Calculated properties

clean W(110) surface, surface W atom (bonded to 10 W, and to Si of the adsorbate; 0.1 Å above the adsorbate-free surface's top heavy atom; one of 3 alike) beside reacted SiCl2 (split into ClSi (on W) and Cl (on W)), adsorbate coverage of 0.88 per nm² by r²SCAN+rVV10 (remark: other products may be lower) → shortest bond length W-W 2.72 Å, longest bond length W-W 3.20 Å, bond length W-Si (to the adsorbate) 2.86 Å